DFT results

Sr3Al2Ge4 (C2/m)
functional: sX-LDA
calculated E_gap: 0.00 eV

rhombohedral platinum gallium silicide (Pt6Ga8Si) (R-3), point defect V_{Pt}[0], relative to the pure elements, supercell of 30 atoms
functional: hybrid DFT (HSE06)
remark: doubtful: it includes the strain energy of another functional's geometry
formation energy E_f: 2.30 eV

L12 Fe3Ge
functional: PBEsol+DMFT
largest long-lived d-shell local moment in the paramagnetic state: 1.765 μB
largest instantaneous d-electron local moment: 2.314 μB

trigonal beryllium zinc telluride (BeZn2Te3) (P3m1)
functional: hybrid DFT (HSE06)
cell volume per atom: 26.8 A^3/atom

orthorhombic intermetallic Co2PtCu5 (Cmmm)
functional: PBEsol+DMFT
largest long-lived d-shell local moment in the paramagnetic state: 1.619 μB
largest instantaneous d-electron local moment: 1.833 μB

monoclinic CrPS3Te (C2/m)
functional: DFT (r2SCAN)
net magnetization: 0.50 Bohr magnetons per atom

tetragonal calcium lanthanum arsenide (CaLa2As2) (P4/mbm)
functional: OFR2
electronic DOS in a window of about ±0.2 eV centered on the Fermi energy: 0.398 states/eV per atom

orthorhombic AuBiOS (Cmme), point defect Sn_{Bi}, 1 in every 8 substituted
functional: vdW-DF3-opt1
electronic DOS in a window of about ±0.4 eV centered on the Fermi energy: 0.156 states/eV per atom